With ωB97M-V//ωB97X-D3(BJ), we obtain for gaseous W(CF3)Cl4 (name: tetrachloro(trifluoromethyl)tungsten) (remark: not checked against measurements) an adiabatic electron affinity EA_ad of 3.90 eV.
Calculations on tetragonal P42/nmc ZrO<sub>2</sub> with Gd and Nb substituting 3.12% and 3.12% of the cations, respectively (cell and ions relaxed to zero stress, single Zr<sub>30</sub>GdNbO<sub>64</sub> SQS cell) with PBEsol (remark: not checked against measurements; 4f levels left out) yield a calculated energy gap (counting any defect levels) of 3.46 eV.